crystal & symmetry & case & theory & remark & result \\
\hline
Ag3CuIn8 & P422 & neutral In vacancy, 24-atom cell & DFT-r2SCAN & - & density of states within about 0.4 eV of the Fermi energy 0.389 states/eV per atom \\
SrV$_4$O$_{10}$ & No. 2 & - & DFT-PBEsol & - & theoretical largest energy gap near the Fermi level 1.904 eV; theoretical energy gap between occupied and unoccupied states 0.182 eV \\
VFe$_2$Pd$_6$ & No. 69 & - & DFT-r2SCAN & doubtful & a 3.901 Å; lattice parameter b 11.26 Å; c 11.72 Å; ρ$_{calc}$ 10.34 g/cc; mean nearest-neighbour (NN) spacing 2.631 Å; shortest interatomic contact 2.626 Å \\
Nb3Ir & Pm-3n & Hf substituting for Ir, 1 in 8 & DFT-PBEsol & doubtful & ΔE$_{sub}$ 2.19 eV \\
KInSe(110) & No. 63 & 11.8 Å thick & r2SCAN+D3(BJ) & - & IP 4.00 eV \\
BaSrSi & F-43m & (110) surface, 13.6 Å film & DFT-r2SCAN & - & surface energy γ 0.55 J/m^2 \\
Zr$_5$P$_2$Se$_4$ & No. 12 & scandium-for-zirconium substitution (site 1 of 3), substituted fraction x = 1/15 & r2SCAN+D3(BJ) & - & ΔE$_{sub}$ -0.65 eV \\
TaMoRh$_3$Co$_3$ & No. 187 & neutral molybdenum-on-cobalt antisite, 24-atom host supercell & PBEsol+DMFT & - & largest screened d-shell local moment in the paramagnetic phase 0.411 μB; highest instantaneous on-site magnetic moment of the d electrons 1.796 μB \\